Computed values

With DFT (PBEsol), we obtain for trigonal Mn2SeTe (space group P3m1, no. 156) (remark: not the ground state) a net magnetization of 2.45 μB per atom. With DFT (PBE), we obtain for bunsenite (NiO) (remark: not the ground state) a net magnetization of 0.89 μB per atom. Calculations on hexagonal FeSn (space group P6/mmm, no. 191) (on the lattice of FeGe) with r2SCAN meta-GGA yield a net magnetization of 0.92 μB per atom. Calculations on orthorhombic BaFe3Pb6 (space group Cmcm, no. 63) with DFT (PBE) yield a net magnetization of 0.70 μB per atom. Calculations on monoclinic Fe3Rh3AsP2 (space group Pm, no. 6) (+2.25% uniaxial strain along [010]) with DFT (PBE) yield a net magnetization of 0.69 μB per atom. Calculations on monoclinic VFeP2S6 (space group C2, no. 5) (+2% biaxial strain in the (001) plane, other dimensions held) with rVV10 yield a net magnetization of 0.10 μB per atom. Calculations on orthorhombic YHfCo11 (space group Imm2, no. 44) (+3.38% shear strain between [001] and [010]) with DFT (PBEsol) yield a net magnetization of 1.12 μB per atom. Calculations on trigonal Mn2Sb2O5 (space group P-3m1, no. 164) (at 4.5 GPa) with MS2 yield a net magnetization of 1.11 μB per atom. Calculations on orthorhombic Fe2PtCo (space group Pmmm, no. 47) (on the lattice of Fe2PtPd) with DFT (PBEsol) yield a net magnetization of 1.89 μB per atom. Calculations on monoclinic Mn4CrO8 (space group C2/m, no. 12) with r2SCAN meta-GGA yield a net magnetization of 1.38 μB per atom. Calculations on orthorhombic HfV3N4 (space group Cmmm, no. 65) (on the lattice of HfTi3N4) with r2SCAN meta-GGA yield a net magnetization of 0.68 μB per atom. With DFT-LDA, we obtain for L12 Ni3Ge (space group Pm-3m) (on the lattice of Ni3Si) a net magnetization of 0.00 μB per atom.